At the HISS level, a Fe substitutional on Mg (FeMg) in MgO (net magnetization 5 μB (q = +1), 4 μB (q = 0)) (remark: such values missed their lab check) shows a vertical emission energy if radiative (electron capture at charge +1) of 3.20 eV, a vertical photoionization energy (electron release from charge 0) of 5.84 eV, a vertical emission energy if radiative (hole capture at charge 0) of 1.97 eV and a vertical photoionization energy (hole release from charge +1) of 4.62 eV.
According to DD-r2SCAN, an Y substitutional on Ti (YTi) in rutile TiO2 (net magnetization 1 μB (q = 0), 0 μB (q = -1)) (remark: depends on the cell's size; such values missed their lab check) has a vertical emission energy if radiative (electron capture at charge 0) of 1.74 eV.
According to DD-r2SCAN, N on O's site in HfO2 (Pca21) (on the O site with 3 Hf neighbours at a mean 2.10 Å, net spin 1 μB at charge 0 and 0 μB at charge -1, in a metastable form at charge -1) (remark: such values missed their lab check) has a vertical emission energy if radiative (electron capture at charge 0) of 2.78 eV, a vertical photoionization energy (electron release from charge -1) of 5.30 eV, a vertical emission energy if radiative (hole capture at charge -1) of 1.57 eV and a vertical photoionization energy (hole release from charge 0) of 4.09 eV.
According to HSE06, a Sr substitutional on Ga (SrGa) in beta-Ga2O3 (C2/m, monoclinic) (Ga site type: 6 × O at mean 2.00 Å, spin polarization 2 μB at q = +1 and 1 μB at q = 0, metastable minimum used for q = 0) (remark: the same atoms are lower as another defect; such energies were too low in their lab check) has a vertical emission energy if radiative (electron capture at charge +1) of 2.28 eV.
At the HSE06 level, Sn on La's site in hexagonal La2O3 (P-3m1) (net spin 1 μB at charge 0 and 0 μB at charge -1) (remark: one charge is never the lowest (negative U); such energies were too low in their lab check) shows a vertical emission energy if radiative (electron capture at charge 0) of 1.31 eV and a vertical photoionization energy (electron release from charge -1) of 3.85 eV.
According to HSE06, Sc on Hf's site next to a vacancy of O in HfZrO4 (Pc) (on the O site with 2 Hf + 1 Zr neighbours at a mean 2.11 Å, net spin 1 μB at charge 0 and 0 μB at charge -1, in a metastable form at charge -1) (remark: such energies were too low in their lab check) has a vertical emission energy if radiative (electron capture at charge 0) of 0.31 eV and a vertical photoionization energy (electron release from charge -1) of 2.07 eV.
At the HISS level, a Bi substitutional on Y (BiY) in C-type Y2O3 (Y sublattice position coordinated by 6 O atoms, mean separation 2.28 Å, total spin magnetization 1 μB (charge state +1), 0 μB (charge state 0)) (remark: one charge is never the lowest (negative U); the host also self-traps holes; such values missed their lab check) shows a vertical emission energy if radiative (hole capture at charge 0) of 1.05 eV and a vertical photoionization energy (hole release from charge +1) of 3.37 eV.
According to r2SCAN, substitutional Zn complexed with an interstitial Na atom (Zn_Si–Na_i) in Si (net magnetization 1 μB (q = 0), 0 μB (q = -1)) (remark: less sure for a partly filled level; depends on the cell's size; such energies were too low in their lab check) has a vertical emission energy if radiative (electron capture at charge 0) of 0.59 eV, a vertical photoionization energy (electron release from charge -1) of 0.65 eV, a vertical emission energy if radiative (hole capture at charge -1) of 0.12 eV and a vertical photoionization energy (hole release from charge 0) of 0.19 eV.
According to HISS, a vanadium substitutional on Si complexed with a Si vacancy defect in 4H-SiC (hk configuration on Si sites, total magnetic moment 1 μ_B for q = -2 and 0 μ_B for q = -3) (remark: the spin is unsure; a lower electronic state was found; may be a broken-symmetry spin state; such values missed their lab check) has a vertical emission energy if radiative (electron capture at charge -2) of 0.58 eV, a vertical photoionization energy (electron release from charge -3) of 1.31 eV, a vertical emission energy if radiative (hole capture at charge -3) of 2.37 eV and a vertical photoionization energy (hole release from charge -2) of 3.10 eV.
According to HSE06, a Li substitutional on Ga complexed with a Zn substitutional on Ga (LiGa–ZnGa) in GaN (net magnetization 2 μB (q = -1), 1 μB (q = -2)) (remark: the pair isn't bound at some charges; such energies were too low in their lab check) has a vertical emission energy if radiative (electron capture at charge -1) of 1.43 eV and a vertical photoionization energy (hole release from charge -1) of 1.78 eV.
According to r2SCAN, a N substitutional on O (NO) in rhombohedral perovskite LaAlO3 (net magnetization 2 μB (q = +1), 1 μB (q = 0)) (remark: one charge is never the lowest (negative U); the spin is unsure; such energies were too low in their lab check) has a vertical emission energy if radiative (electron capture at charge +1) of 2.86 eV and a vertical photoionization energy (hole release from charge +1) of 1.53 eV.
At the HISS level, a Re substitutional on In (ReIn) in bixbyite In2O3 (In sublattice position coordinated by 6 O atoms, mean separation 2.19 Å, total spin magnetization 1 μB (charge state +3), 2 μB (charge state +2)) (remark: such values missed their lab check) shows a vertical emission energy if radiative (electron capture at charge +3) of 0.52 eV and a vertical photoionization energy (electron release from charge +2) of 2.80 eV.